First-principles data

crystal	symmetry	case	functional	remark	result
the aqueous cleavage of the Si-O bond of Si(OSiH3)2(OH)-OSiH3 (a cluster model of SiO2) by HF with H3PO4	-	3 further explicit waters, etchant at 1 mol/L, its parts already together, associative path	r²SCAN-D4/SMD//B3LYP-D4	this method missed its lab check	effective activation Gibbs energy at 25 °C (maximum rise above the lowest preceding minimum, reactants included) 53.9 kJ mol⁻¹; decadic logarithm of the Eyring–Polanyi rate per bond in s⁻¹ at 25 °C with the pre-formed etchant complex at 1 mol dm⁻³ 3.3
Nb-substituted In2O3 (Ia-3, 3.12% of In atoms replaced, dopant density 9.5×10²⁰ cm⁻³)	-	periodic array of neutral dopants, site beside 6 O, at the undoped r2SCAN lattice, site symmetry 2	r²SCAN	not checked against measurements; another form is close in energy, and other methods may prefer it	relative change in lattice parameter per unit dopant concentration 2.37 Å³; theoretical bandgap variation arising from impurity-induced lattice strain alone -0.038 eV
Ru	#194	unsupported (0001) film with a thickness of 2.99 nm, made, 14 atomic planes, ordered array of 7.9 N adatoms per nm² on the upper surface, at 300 K, current flow in the [1-100] direction	RPBE on rescaled r²SCAN geometries	not checked against measurements	ballistic conductance per unit width at E − EF = -0.2 eV 49.1 G₀/nm; ballistic conductance per unit width at E − EF = -0.1 eV 50.3 G₀/nm; ballistic conductance per unit width at E − EF = +0.1 eV 51.4 G₀/nm; ballistic conductance per unit width at E − EF = +0.2 eV 52.7 G₀/nm
amorphous In-Zn-O with In:Zn = 1:3	-	Zn atom (neighbours O at 1.96, 1.96 and 2.08 Å; H at 1.67 Å; nearest metal Zn at 2.76 Å; 1.67 Å from the defect) at an O vacancy holding two H (charge +2; as one H on metal and a hydroxyl; the missing O was bonded to 1 In and 3 Zn; nearest metals Zn at 2.0 Å, Zn at 2.3 Å, Zn at 2.4 Å, In at 2.4 Å and Zn at 3.2 Å)	r²SCAN ΔSCF	not checked against measurements; a learned potential made the glass; without the cell's charged background, about 0.2 eV higher per unit of positive charge	Zn 2p core-level binding energy shift relative to the Zn average in the defect-free film 0.46 eV
protolytic ligand substitution of TaF5(g) with (CH3)3CNH2(g) that produces Ta((CH3)3CNH)F4(g) and releases HF(g)	-	-	transition-state theory with Eckart tunneling on PW6B95-D3(BJ)//ωB97X-D3(BJ)	the same calculation in ωB97M-V missed its lab check on rates; the pair may be trapped as a complex	log10(k∞/cm³ molecule⁻¹ s⁻¹) at 100 °C -19.9; log10(k∞/cm³ molecule⁻¹ s⁻¹) at 200 °C -18.7; log10(k∞/cm³ molecule⁻¹ s⁻¹) at 300 °C -17.8; log10(k∞/cm³ molecule⁻¹ s⁻¹) at 400 °C -17.2
free-standing ZrO2(111) (cubic P-43m parent phase, thickness of 5 cation layers)	-	at -1.5% biaxial strain, bare, held to its symmetry	r²SCAN on r²SCAN+rVV10 geometries	not checked against measurements; keeps its phase only while its symmetry is held	surface energy γ (mean of both faces, relative to the equally strained crystal) 1.0 J/m²; energy relative to the unstrained bulk monoclinic (P21/c) phase 412.6 meV per cation; E_vac at the face with positive polarisation charge referenced to E_vac at the face with negative polarisation charge -0.07 eV
clean Pt(111)	-	reaction Hf(NMe2)4 → C8H23HfN4* + H* (by C-H scission; Hf(NMe2)4 = tetrakis(dimethylamido)hafnium) at a full inhibitor layer of ethanol (bound by EtOH → C2H5O* + ½ H2; 4.2 per nm²), less one molecule per cell,, slab cell with a surface area of 1.67 nm²	r²SCAN+rVV10	not checked against measurements	reaction energy from the separated reactants to the adsorbed products -2.31 eV
MeOH adsorbed on bare α-MoO3(010)	-	coverage 0.77 per nm², intact	r²SCAN+rVV10	-	Ead (negative values indicate attraction to the surface) -0.42 eV
In-Ga-Zn oxide (amorphous, 1:1:4 metal atomic ratio)	-	Zn atom (bonded to 4 O and 1 H; to 5 O without the defect; 1.83 Å from the defect) at interstitial H (charge -1; as H on metal; nearest metals Zn at 1.7 Å, Zn at 1.8 Å, Zn at 2.4 Å, Zn at 2.6 Å and Zn at 2.6 Å)	r²SCAN	not checked against measurements; a learned potential made the glass; usually not the lowest form at this charge; without the cell's charged background, about 0.2 eV higher per unit of positive charge; with the core hole its sign may differ	Zn 1s binding energy shift without final-state effects, relative to the Zn average in the defect-free film 0.38 eV; defect-induced initial-state shift in the Zn 1s binding energy of the same atom 0.21 eV
4H-SiC (P63mc) with Sb on 6.25% of the C sites (3.0×10²¹ cm⁻³)	-	periodic array of neutral dopants, site beside 4 Si (hexagonal), at the undoped r2SCAN lattice, site symmetry 3m, no spin-orbit coupling	LAK on r²SCAN geometries	not checked against measurements; another form is close in energy, and other methods may prefer it; the valence band edge is ill-defined	shift of the lowest majority-spin VBM-derived level upon doping -0.390 eV; majority-spin spectral weight of the lowest VBM sublevel 65 %; doping-induced energy shift of the second-lowest VBM sublevel, majority spin 1.871 eV; 2nd-lowest Ev sublevel spectral weight (majority spin) 24 %
ClF3/β-Si3N4(0001) with 6.0 F nm⁻² and 6.0 NH nm⁻²	-	coverage 0.67 × 10¹⁴ cm⁻², molecular state	r²SCAN+rVV10	-	net charge of the adsorbed species by Bader partitioning -0.01 e; adsorbate-induced shift of the vacuum level -0.02 eV
Si-doped antipolar orthorhombic Pbca HfO2 with 12.5% of the cation sites occupied by Si	-	stress-free, Hf28Si4O64 SQS supercell, one configuration	r²SCAN	not checked against measurements	smallest of the three pseudocubic lattice parameters 4.992 angstrom; pseudocubic lattice parameter bpc, with apc ≤ bpc ≤ cpc 5.064 angstrom; longest edge of the pseudocubic cell 5.146 angstrom
CH2CH on the silicon-terminated (021) surface of C49-phase TiSi2 (lattice parameters a < c < b)	-	-	r²SCAN+rVV10//rev-vdW-DF2	the same calculation in rev-vdW-DF2 missed its lab check	formation energy w.r.t. CH4(g) + H2(g) 1.70 eV
reactant complex for HfI4 + Si(OCH3)(OSiH3)3 → Hf(OSi(OSiH3)3)I3 + CH3I in the gas phase	-	singlet; second reactant: a molecular model of a methoxy group; surface modeled: silica	ωB97X-D3(BJ)	-	ΔS(298 K, 1 bar) relative to separated reactants -226.7 J/(mol K); bond length d_Hf–O of the additional bond between the two reacting species 2.33 angstrom; Mayer bond index of the additional Hf–O bond joining the two reactants 0.29; sum of Hirshfeld atomic charges Σq over the fragment from reactant 1 -0.22 e
amorphous Ga2O3	-	O atom (neighbours Ga at 1.87 Å (which has 3 O), Ga at 1.87 Å (4 O), Ga at 1.94 Å (5 O); 2.42 Å from the defect) at an O vacancy (charge 0; the missing O was bonded to 3 Ga; nearest metals Ga at 1.3 Å, Ga at 1.7 Å, Ga at 3.0 Å, Ga at 3.2 Å and Ga at 3.3 Å)	r²SCAN with half a core hole	such values missed their lab check; a learned potential made the glass; includes a lasting rearrangement of the glass	O K-edge absorption onset shift relative to the same atom without the defect -0.19 eV; O K-edge absorption centroid shift relative to the same atom without the defect -0.38 eV
amorphous In-Zn-O with In:Zn = 1:1	-	In atom (neighbours O at 2.03, 2.09, 2.12, 2.18 and 2.32 Å; nearest metal Zn at 3.11 Å; 3.28 Å from the defect) at interstitial H (charge 0; as H on metal; nearest metals Zn at 1.7 Å, Zn at 1.8 Å, In at 2.4 Å, Zn at 3.2 Å and In at 3.3 Å)	r²SCAN	a learned potential made the glass; the structure isn't a minimum in HSE06; this method's Ga and In couplings were 30 to 70% too small in two measured radicals; the isotropic part lacks core polarization; this form is never the stable one in HSE06	isotropic part of the ¹¹⁵In hyperfine tensor -41.5 MHz; weakest principal hyperfine coupling to the indium-115 nucleus -40.0 MHz; intermediate-magnitude principal value of the ¹¹⁵In hyperfine tensor -41.3 MHz; strongest principal hyperfine coupling to the indium-115 nucleus -43.3 MHz
alpha-Al2O3	-	C–vacancy complex (C(O)–V(O)), charge +2, atom: O with 1 C at 1.75 Å and 4 Al at 1.85 to 2.24 Å, 1.7 Å from the defect	r²SCAN ΔSCF	such values missed their lab check	O 1s core-level shift relative to the perfect crystal 1.78 eV; initial-state component of the oxygen 1s XPS chemical shift, referenced to the defect-free host 2.54 eV; final-state relaxation contribution to the O 1s BE shift from the perfect-lattice value -0.76 eV
exchange reaction Ga(CH3)3(g) + BH3(g) → GaH(CH3)2(g) + BH2CH3(g)	-	-	PBE0-D3(BJ)//ωB97X-D3(BJ)	not checked against measurements	ΔH_rxn at 298 K -27.1 kJ mol⁻¹
oxygen vacancy in 3:2:1 amorphous In-Ga-Zn oxide (In:Ga:Zn cation ratio)	-	174-atom model no. 1, EF = E_CBM, chemical potential from ½O2	HSE	a learned potential made the glass; not checked against measurements	E_form (q = +2, most stable site) 2.05 eV; E_form (q = 0, most stable site) 2.33 eV
monoclinic HfO2	-	Te substitutional on O (Te(O)), 4-fold Hf-coordinated O site, mean distance 2.20 Å, total magnetic moment 1 μB for q = +3 and 0 μB for q = +2, metastable configuration for q = +2	HSE	it has rearranged away from the named sites; one charge is never the lowest (negative U); the host also self-traps holes; such values missed their lab check	photoluminescence linewidth at 0 K for recombination of a valence-band hole with the defect in charge state +2 0.48 eV
amorphous InGaZnO4 of low density (4.75 g/cm³)	-	O atom (bonded to 2 In and 1 Zn at 1.98 to 2.12 Å), defect-free, quenched sample 3	r²SCAN with semicore states	such values missed their lab check; a learned potential made the glass	¹⁷O quadrupole coupling C_Q (eQV_zz/h) -3.10 MHz
clean W(110)	-	reaction Ta(NMe2)5 → Ta(NMe2)4* + NMe2* (Ta(NMe2)5 = pentakis(dimethylamido)tantalum) at a full inhibitor layer of (dimethylamino)trimethylsilane (bound by SiMe3(NMe2) → SiC5H14N* + ½ H2; 2.0 per nm²), less one molecule per cell,, slab cell with a surface area of 1.48 nm²	optB88-vdW//r²SCAN+rVV10	not checked against measurements; a product has no bond to the surface, and might desorb	reaction energy from the separated reactants to the adsorbed products -1.17 eV
the reaction Al(N(CH3)2)2F* → Al(N(CH3)2)2* + F* on Al-terminated RuAl(100)	-	-	rev-vdW-DF2	this method puts whole depositions too far uphill	ΔrE for separately adsorbed species 0.89 eV
atomic H adsorbed on bare 4H-SiC(11-20)	-	adsorbate surface density 0.93 × 10¹⁸ m⁻²	r²SCAN+rVV10	-	net charge of the adsorbed species by Bader partitioning 0.05 e; adsorbate-induced shift of the vacuum level -0.19 eV; adsorbate magnetic moment, Hirshfeld spin analysis, magnitude 0.00 μB
gaseous TaCl(OH)⁺	-	triplet, cation of: chloro(hydroxo)tantalum	ωB97X-D3(BJ)	-	harmonic frequency 1 of 6 (lowest to highest) 110 cm⁻¹; harmonic frequency 2 of 6 (lowest to highest) 459 cm⁻¹; harmonic frequency 3 of 6 (lowest to highest) 468 cm⁻¹; harmonic frequency 4 of 6 (lowest to highest) 509 cm⁻¹; harmonic frequency 5 of 6 (lowest to highest) 842 cm⁻¹; harmonic frequency 6 of 6 (lowest to highest) 3850 cm⁻¹
Si(100)-(2×1), with one H on each dimer atom	-	Cl atom (in Cl2Si; bonded to Si; one of 2 alike) of reacted SiCl2 (inserted into a surface Si-Si bond), coverage 0.85 per nm²	r²SCAN ΔSCF on r²SCAN+rVV10 geometries	its lab check passed, but had no case like this; other products may be lower	Cl 2p3/2 BE (vs. E_vac of the adsorbate-free surface, one-point calibration to experiment) 203.92 eV
Ge(100)-(2×1), with one H on each dimer atom	-	reaction Ge-H* + SiH2Cl2 → Ge-SiH2Cl* + HCl, 1.28 nm² cell, gas at 10 Pa	transition-state theory on rev-vdW-DF2//r²SCAN+rVV10	this method missed its lab check on sticking probabilities; with estimated vibrations	common logarithm of the net per-site reaction rate in s⁻¹ at 150 °C, competition from other reactions ignored -14.7; common logarithm of the net per-site reaction rate in s⁻¹ at 250 °C, competition from other reactions ignored -11.7; common logarithm of the net per-site reaction rate in s⁻¹ at 350 °C, competition from other reactions ignored -9.7; common logarithm of the net per-site reaction rate in s⁻¹ at 450 °C, competition from other reactions ignored -8.2
aluminum-doped Hf0.5Zr0.5O2, monoclinic P21/c polymorph, 12.5% cation-site substitution, 3.12% of O sites vacant as compensation	-	in-plane lattice fixed to the polar phase's (111) plane at -2% biaxial strain, most stable orientation of this phase, one Hf14Zr14Al4O62 special quasirandom structure	r²SCAN+rVV10	the monoclinic phase is strongly distorted	cell volume divided by the number of cation sites 33.68 Å³; average in-plane stress (positive = tensile, negative = compressive) -2.9 GPa
cleavage of the IrO–O bond in gas-phase IrO2	-	-	r²SCAN-D4//ωB97X-D3(BJ)	not checked against measurements; includes a large, rough spin-orbit shift; a ground state's spin is unsure	bond dissociation energy D_0 5.78 eV
amorphous In-Ga-O with In:Ga = 2:1	-	In atom (neighbours O at 2.12, 2.13, 2.17 and 2.26 Å; nearest metal In at 3.26 Å; 1.82 Å from the defect) with the most spin in its sphere at an O vacancy (charge +1; the missing O was bonded to 2 In and 1 Ga; nearest metals In at 1.8 Å, In at 2.1 Å, Ga at 2.6 Å, Ga at 3.2 Å and Ga at 3.4 Å)	LAK on r²SCAN geometries	a learned potential made the glass; this form is never the stable one in HSE06	s-like net spin within the atom's PAW radius 0.145 electrons; p-projected spin density integrated over the atomic PAW sphere 0.104 electrons; local d spin magnetization in the PAW sphere -0.001 electrons
gas-phase oxidative addition MoCp2 + CH4 → MoH(CH3)Cp2	-	-	ωB97X-D3(BJ)	-	net atomic charge of Mo in the product from Hirshfeld population analysis 0.42 e
gas-phase ion-pair formation e⁻ + SiF2(OSiMe3) → SiF2⁻ + OSiMe3⁺ (rearranged) + e⁻	-	-	ωB97M-V//ωB97X-D3(BJ)	not checked against measurements	0 K thermochemical threshold energy 9.23 eV